First-principles data

Compound & Symmetry & Method & Shear modulus μ [GPa] & Young's modulus [GPa] \\
\hline
ZrOsSi & Pnma & r2SCAN & 110 & 281 \\
RbSmS2 & R-3m & r²SCAN+rVV10 & 29 & 71 \\